Calculated properties

Calculations on ScRhNiCu (F-43m) with mBEEF yield a formation enthalpy of -0.41 eV/atom.
Calculations on VPtGa (F-43m) with PET-OMAD-S (machine-learned potential) yield a formation enthalpy of -0.41 eV/atom.
Calculations on Li2PdSb (F-43m) with WC yield a formation enthalpy of -0.67 eV/atom.
With PBEsol, we obtain for CuAg2VTe4 (P-42m) a formation enthalpy of -0.14 eV/atom.
With LAK, we obtain for BaMnWO6 (P312) (remark: doubtful: it includes the strain energy of another functional's geometry) a formation enthalpy of -2.59 eV/atom.
Calculations on PtNi7 (Fm-3m) with PET-OMat-S (machine-learned potential) yield a formation enthalpy of -0.03 eV/atom.
With PET-OMAD-S (machine-learned potential), we obtain for Rh5Cd (P4/mmm) a formation enthalpy of 0.01 eV/atom.
With r2SCAN, we obtain for MgZn2O3 (P-4m2) a formation enthalpy of -2.03 eV/atom.
Measurements on GeS2 (phase not stated) find a formation enthalpy of -125.4 kJ/mol (298 K). With PBEsol, we obtain for GeS2 (I-42d) a formation enthalpy of -0.34 eV/atom.
With PBEsol, we obtain for ZrAgGa (I4mm) a formation enthalpy of -0.31 eV/atom.
With HSE06, we obtain for NiSiO3 (R3c) a formation enthalpy of -2.13 eV/atom.
Calculations on WPt3In2 (P4/mmm) with HSE06 yield a formation enthalpy of -0.36 eV/atom.